Calculations on ordered In0.75Al0.25N (Pc) ((001) biaxial strain, ε = +2%) with DFT (r2SCAN) yield a cell volume per atom of 14.5 Å^3/atom.